{"compound": "bare (0001) surface of α-Al2O3", "system": "surface Al atom (bonded to 5 O; 1.5 Å below the adsorbate-free surface's top heavy atom) beside reacted SiI4 (split into I3Si (on Al and O) and I (on Al)), surface coverage 0.73 nm⁻²", "method": "r2SCAN ΔSCF on r2SCAN+rVV10 geometries", "remark": "its lab check passed, but had no case like this; its calibration, in a metal, may not carry over; other products may be lower", "binding energy Eb of the aluminum 2p3/2 level with respect to the vacuum level of the surface without adsorbates (calibrated to one measured line) [eV]": 79.06}